DFT results

Within r2SCAN+rVV10, a surface S atom (bonded to Ge, and to W of the adsorbate; 0.1 Å above the adsorbate-free surface's top heavy atom) beside the adsorbed product of the step S-H* + WF6 → S-WF5* + HF on (2×1)-reconstructed Ge(100) surface with one Ge–SH and one Ge–H per dimer, all Ge–SH on the same side of the row (0.78 nm⁻² coverage) (remark: the product may have lower forms) is found to have a d(S–Ge) of 2.29 angstrom and a surface–adsorbate S–W bond length of 2.28 angstrom.